DFT results

Compound; Symmetry; System; observed; Theory; Remark; Result
ordered Ga0.4Al0.6N; R3m; -; -; r2SCAN; -; "lattice constant a 3.127 angstrom; c-axis lattice parameter 38.31 angstrom; density 4.458 g/cc; mean distance to the closest neighbouring atom 1.899 angstrom; minimum distance from N to its nearest neighbors 1.882 angstrom; longest N–neighbour distance in the first coordination sphere 1.961 angstrom"
CSi7; Pmm2; -; -; r2SCAN; without LO-TO splitting; top zone-centre optical mode 700 cm⁻¹
GaZr5; P4/mmm; -; -; HSE06; -; calculated Eg 0.00 eV
BaIn2Ga2; I4/mmm; +3.6% biaxial strain in the (110) plane, other dimensions held; -; HSE06; without LO-TO splitting; top zone-centre optical mode 178 cm⁻¹
W2InSi3; P4mm; -; -; PBEsol; -; "single-crystal elastic constant C33 285.4 GPa; single-crystal elastic constant C44 164.6 GPa; Drude ħω_p (rms average over x, y and z) 2.978 eV; intraband plasma energy for polarisation parallel to the basal plane 3.602 eV; ωp ∥ c 0.807 eV; directionally averaged resistivity–mean free path product 21.49 10⁻¹⁶ Ω m²"
AsIn4NSb2; Cm; -; -; LDA; -; calculated Eg 0.00 eV
ScPdAs; F-43m; -; -; PET-OMAD-S (machine-learned potential); -; mean atomic volume 18.5 A^3/atom
MgPt3Se8; R-3m; -; -; r²SCAN+D3(BJ); without LO-TO splitting; top zone-centre optical mode 276 cm⁻¹
K6OTe2; Fm-3m; -; -; r2SCAN; -; static dielectric constant 8.8
Co3Ge; I4/mmm; -; -; LDA; doubtful; mean atomic volume 10.5 A^3/atom
B-tantalum(V) oxide; C2/c; under 9 GPa pressure; Ta2O5 (phase not stated) at ambient pressure: static permittivity 26; r2SCAN; -; static dielectric constant 30.1
Sc3RhGa2; P4/mmm; -; -; rVV10; -; D(E) averaged from about 0.2 eV below to about 0.2 eV above EF 0.500 states/eV per atom
AlAs3Ga7N5; P3m1; -4.5% biaxial strain parallel to (0001), zero out-of-plane strain; -; PBEsol; -; "mean distance to the closest neighbouring atom 1.997 angstrom; minimum distance from Al to its nearest neighbors 1.972 angstrom; longest Al–neighbour distance in the first coordination sphere 1.974 angstrom"
ordered In0.5Ga0.5P0.5Sb0.5; Pmm2; [100] axis strained uniaxially by +1.5%; -; CHGNet 0.3.0 (machine-learned potential); doubtful: it relaxed to a cell whose proportions differ from the given one's by over 8%; "energy relative to the unstrained structure 0.423 meV/atom; uniaxial stress (tension positive) 0.291 GPa"
Ag5AsBa2SSe5; Cm; -; -; r2SCAN; -; formation enthalpy -0.75 eV atom⁻¹
Al2Ga3La; P-3m1; -; -; r2SCAN; -; formation enthalpy -0.38 eV atom⁻¹